crystal, symmetry, method, remark, result
GePb₅C₂, #156, TM, -, density of states within about 0.2 eV of the Fermi level 0.333 states/eV per atom
Al₂SrS₄, #97, revTPSS, doubtful, mean electron mass 0.48 m_e